Computed values

Calculations on Sc₃VFe₅ (C2/c) with DFT-r2SCAN yield a density ρ of 5.68 g/cm^3, an energy relative to competing phases of -10 meV/atom, a cohesive energy Ec of 4.60 eV atom⁻¹ and a N(EF) of 0.48 per eV per atom.